r2SCAN predicts that a Zn atom (bonded to 4 O; 2.07 Å from the defect) at an O vacancy (charge +2; the missing O was bonded to 1 In, 1 Ga and 2 Zn; nearest metals Zn at 2.1 Å, Zn at 2.3 Å, In at 2.5 Å, Zn at 3.0 Å and Ga at 3.1 Å) in amorphous InGaZnO4 quenched at 3 K/ps (remark: such values missed their lab check; a learned potential made the glass; includes a lasting rearrangement of the glass) has a ⁶⁷Zn NQCC (C_Q) of 35.2 MHz and an asymmetry parameter η of the electric field gradient tensor of 0.62.